When interstitial H near the SiO₂/Si(110) interface (site in a-SiO₂ at 5.2 Å from interface no. 2, bound to 1 O in the +1 state and to 1 Si in the -1 state) is calculated with r2SCAN (remark: one site in one model; a lower state of another sort isn't counted; its depth differs with its charge; the same calculation in HSE06 missed its lab check), the disproportionation energy U_eff for 2 D^q → D^(q+1) + D^(q−1), q = 0 is -1.22 eV.

We ran r²SCAN+rVV10 on rescaled PBEsol geometries on the densely packed, square-faceted A step on the (111) facet of NiSi₂ (nickel disilicide) (CaF2 structure, single-trilayer step on unreconstructed (113) vicinal, complete Si/Ni/Si terraces of width 5.5 Å, next-to-lowest-energy PBEsol edge termination at the center of the chemical potential window, 5-coordinate Si as its least coordinated site, 1 additional Si per edge repeat compared with bulk plus terraces) (remark: this method missed its lab check) and found that its E_step per period (μ halfway between the pure-element limits) is 1150 meV, its step formation energy β per unit length (chemical potentials halfway between the elemental limits) is 302.5 meV/Å, its ledge energy per edge period in equilibrium with a pure nickel reservoir is 1421 meV and its ledge energy per edge period in equilibrium with a pure silicon reservoir is 878 meV.

We ran r2SCAN on a Zn atom (bonded to 5 O; 3.45 Å from the defect) at interstitial H (charge +1; as a hydroxyl; nearest metals In at 2.4 Å, In at 2.7 Å, Zn at 2.8 Å, Ga at 2.8 Å and In at 2.9 Å) in am-InGaZnO₄ (remark: not checked against measurements; a learned potential made the glass; without the cell's charged background, about 0.2 eV higher per unit of positive charge; with the core hole its sign may differ) and found that its ΔE_B(Zn 1s, initial state) with respect to the pristine-film Zn average is 0.05 eV and its initial-state contribution to the Zn 1s binding energy shift, referenced to the same atom with no defect present is 0.04 eV.

When an O atom (bonded to 3 Hf at 1.98 to 2.10 Å; 1.7 Å into the amorphous HfO2 from the SiO2/HfO2 interface nearest the channel's lower face) in a stack of HfO2/SiO2 on Si(001) (model 2) is calculated with HSE06 ΔSCF (remark: atoms' shifts narrowly missed their lab check; one small model of the interface; includes this model's interface dipole), the O 1s binding energy minus its mean inside the amorphous SiO₂ on the top side of the channel is -1.89 eV.

When the Rh atom adsorbed on the mixed Rh–Si termination of MnP-type RhSi(010) (ideal bulk-truncated surface) is calculated with PBEsol (remark: not checked against measurements), the 300 °C effective formation energy referred to the bulk crystal at stoichiometry is 0.34 eV.

We ran scalar-relativistic r²SCAN on the Li + Zr system (two neutral atoms in free space) (zirconium projectile, lithium target at rest, energies in the laboratory system, classical scattering by the repulsive branch of the lowest state identified) (remark: not checked against measurements) and found that its stopping cross section due to elastic nuclear collisions at 1414 eV is 381 eV Å², its stopping cross section due to elastic nuclear collisions at 4243 eV is 576 eV Å², its stopping cross section due to elastic nuclear collisions at 14145 eV is 806 eV Å² and its stopping cross section due to elastic nuclear collisions at 42434 eV is 889 eV Å².

We ran PBE0-D3(BJ)//ωB97X-D3(BJ) on the gas-phase EI fragmentation SiH₂ + e⁻ → [SiH]⁺ + H + 2e⁻ (remark: not checked against measurements) and found that its thermodynamic threshold energy at 0 K is 11.16 eV.

We ran ωB97M-V/SMD//B3LYP-D4 on the aqueous cleavage of the Si-O bond of Si(OH)3-OB(OH)3⁻ (a cluster model of borosilicate glass) by F⁻ (3 further explicit waters, etchant at 1 mol/L, associative path) (remark: this method missed its lab check; continuum solvation is poor at so high a charge) and found that its gas-phase electronic contribution to the activation free energy at 25 °C is 196.6 kJ/mol, its implicit solvation contribution to the free energy barrier at 25 °C is -201.4 kJ/mol, its zero-point energy contribution to the Gibbs free energy of activation at 25 °C is 18.1 kJ/mol, its thermal enthalpy term in the activation free energy at 25 °C is -9.4 kJ/mol and its −TΔS contribution to ΔG‡ at 25 °C is 77.1 kJ/mol.